DFT (PBEsol) gives La<sub>4</sub>CoRh<sub>5</sub>Sn<sub>4</sub> (No. 6) an average first-shell bond length around the La site of 3.128 Å.
r2SCAN meta-GGA predicts that La<sub>3</sub>AsS (No. 11) has an average first-shell bond length around the La site of 3.028 Å.
r2SCAN meta-GGA gives La4SiO8 (C2/m) an average first-shell bond length around the La site of 2.473 Å.